Calculated properties

With DFT-PBEsol, we obtain for monoclinic HfSnSe₄ in No. 10 (remark: doubtful: it includes the strain energy of another functional's geometry) a formation energy of -0.78 eV per atom. Calculations on trigonal Ga₄Al₂P₅Sb in No. 156 with hybrid DFT (HSE06) yield a formation energy of -0.45 eV per atom. Calculations on ZnHg2TeSSe in P21 with PET-MAD-S 1.6 (machine-learned potential) yield a formation energy of -0.41 eV per atom. Calculations on orthorhombic TiWIrAl₃ in No. 38 with r2SCAN+SOC (remark: doubtful: it includes the strain energy of another functional's geometry) yield a formation energy of -0.48 eV per atom. With r2SCAN+rVV10, we obtain for V5Cr3 in R32 a formation energy of 0.15 eV per atom. With DFT (LDA), we obtain for half-Heusler LiCdP in No. 216 a formation energy of -0.49 eV per atom. Calculations on monoclinic Cs₃RbPd₂Te₄ in No. 5 with DFT (r2SCAN) yield a formation energy of -0.97 eV per atom. Calculations on orthorhombic Sr₂NiP in No. 38 with DFT (LDA) yield a formation energy of -0.66 eV per atom. Calculations on triclinic SrAs₂Se₃S in No. 1 with AM05 (remark: doubtful: it includes the strain energy of another functional's geometry) yield a formation energy of -0.61 eV per atom. Calculations on trigonal Al₃BN₂Sb₂ in No. 156 with MACE-MPA-0 (machine-learned potential) yield a formation energy of -0.32 eV per atom. With PBEsol+D3(BJ), we obtain for MgCd2ZnO4 in Cm a formation energy of -1.55 eV per atom. Calculations on rhombohedral Ni₆In₅Sn in No. 155 with BLYP (remark: doubtful: it includes the strain energy of another functional's geometry) yield a formation energy of -0.04 eV per atom.